* orthorhombic Nb₆Cu₃Ag [Amm2, orthorhombic], -2.25% (010) biaxial strain, out-of-plane dimension fixed: r2SCAN lowest zone-center optical phonon frequency (negative if imaginary) 54.62 cm⁻¹
* orthorhombic MnAu₅ [Cmmm, orthorhombic]: MVS electronic density of states near the Fermi level (within about 0.2 eV) 0.321 states/eV per atom, degree of spin polarisation around E_F -17.92 %, largest on-site spin moment 4.229 μB
* rhombohedral CdAlBiS [R3m, rhombohedral]: MS-PBEl atomic volume 29.3 A^3/atom
* Ag3AuSe2 [R-3c], on the lattice of Na3AuSe2: PBEsol (remark: without LO-TO splitting) highest phonon wavenumber at q = 0 (without LO–TO splitting) 252 cm⁻¹
* rhombohedral Ti₇VC₄ [R3m, rhombohedral]: TM formation energy -0.69 eV atom⁻¹
* orthorhombic Ba₂SrF₆ [Immm, orthorhombic]: SevenNet-0 (machine-learned potential) formation energy -3.88 eV atom⁻¹
* orthorhombic GaBP₂ [Pmc2₁, orthorhombic]: MS1 formation energy -0.29 eV atom⁻¹
* tetragonal ordered In₀.₂Ga₀.₈P₀.₆As₀.₄ [I4̄m2, tetragonal]: PBEsol (remark: without LO-TO splitting) highest phonon wavenumber at q = 0 (without LO–TO splitting) 360 cm⁻¹
* rhombohedral BeHgMg₂Te₄ [R3m, rhombohedral]: GW (G0W0@r²SCAN) calculated E_g 1.90 eV
* monoclinic MgAg₂GeSSe₃ [Cm, monoclinic]: HSE06 electron band mass 0.17 m0
* tetragonal Ti₄TaPd₃ [P4/mmm, tetragonal]: PBEsol elastic stiffness c33 220.7 GPa, elastic stiffness c44 83.15 GPa, polycrystalline Poisson's ratio ν (Hill average) 0.374, longitudinal wave speed c_L in a polycrystal 4.993 km s⁻¹, isotropic aggregate V_S 2.238 km s⁻¹, Θ_D (elastic) 300.8 K
* Pb4CdSTe4 [R-3m]: mBEEF formation energy -0.41 eV atom⁻¹
* tetragonal CaSn₂S₃ [I4/mmm, tetragonal]: r2SCAN (remark: doubtful) calculated direct band gap 0.387 eV
* Cu2In [C2/c]: r2SCAN formation energy 0.05 eV atom⁻¹; vs measured: Cu2In (η, P63/mmc): formation enthalpy -24 kJ/mol, or -0.0829 eV/atom
* TiWNiAl [F-43m]: PET-OMat-S (machine-learned potential) atomic volume 14.5 A^3/atom
* cubic PbZrF₆ [Fm3̄m, cubic]: HSE06 calculated E_g 7.00 eV
* ZrTa2Si2 [P4/mbm]: PBEsol lowest zone-center optical phonon frequency (negative if imaginary) 101.7 cm⁻¹, ρ_ab (phonon-limited, 300 K) 27.30 μΩ-cm, phonon-limited resistivity along the c axis at 300 K 19.94 μΩ-cm, total EPC strength λ 0.198, electron mean free path at 300 K 12.26 nm
* tetragonal Ti₂Sn [I4/mmm, tetragonal], shear strain of +3.6% between the [001] and [100] directions: rev-vdW-DF2 electronic density of states near the Fermi level (within about 0.2 eV) 1.178 states/eV per atom, Fermi-surface average of v_F 1.933 10⁵ m/s, strain energy per atom 6.402 meV/atom, shear stress τ 3.011 GPa
* monoclinic CdSbP [C2, monoclinic], uniaxial strain ∥ [100]: +1%: PBEsol (remark: doubtful: the gap is so narrow that the bands may be crossed or inverted) calculated direct band gap 0.728 eV
* trigonal Cs₂CaMnBr₆ [P3̄m1, trigonal]: PET-OMat-S (machine-learned potential) elastic stiffness c44 0.75 GPa, polycrystalline Poisson's ratio ν (Hill average) 0.342
* tetragonal PtGaSi [P4/nmm, tetragonal]: SevenNet-0 (machine-learned potential) (remark: doubtful: it relaxed to a cell whose proportions differ from the given one's by over 8%) lowest zone-center optical phonon frequency (negative if imaginary) 73.26 cm⁻¹
* Pb3Bi2Se6 [R-3m]: LDA atomic volume 27.5 A^3/atom
* orthorhombic Zr₃Al [Pmmn, orthorhombic]: PBEsol total EPC strength λ 0.634, electron mean free path at 300 K 2.130 nm
* RbCdBiI6 [P312], at 6 GPa: PET-MAD-S 1.6 (machine-learned potential) atomic volume 36.7 A^3/atom
* orthorhombic TaPt₂Cu [Pmmm, orthorhombic]: LDA (remark: doubtful: it includes the strain energy of another functional's geometry) formation energy -0.52 eV atom⁻¹
* orthorhombic ordered Sn₀.₁₂₅Ge₀.₁₂₅Si₀.₇₅ [Pmm2, orthorhombic]: GFN1-xTB (tight binding) lowest zone-center optical phonon frequency (negative if imaginary) 48.97 cm⁻¹
* tetragonal Ti₂HfNbC₄ [P4mm, tetragonal]: PET-MAD-S 1.6 (machine-learned potential) formation energy -0.98 eV atom⁻¹
* Na2CdGeS4 [I-4]: r2SCAN theoretical density 2.997 g/cm^3, nearest-neighbor distance averaged over all atoms 2.403 Å, cell length a 6.394 Å, length of lattice vector c 9.738 Å, mean first-shell distance ⟨R⟩ for the Na site 3.202 Å
* rhombohedral B₇P₂As₃Sb₂ [R3m, rhombohedral]: PBEsol formation energy 0.06 eV atom⁻¹
* orthorhombic SrO₂ [Cmcm, orthorhombic], uniaxial strain ∥ [100]: -3%: LDA low-frequency dielectric constant 6.6
* Sr2Mn2OTe2F2 [I4/mmm], -1.5% uniaxial strain along [110], other dimensions held: HSE06 calculated E_g 2.32 eV
* MgHf3P4 [Pm-3m]: r2SCAN lowest zone-center optical phonon frequency (negative if imaginary) 74.42 cm⁻¹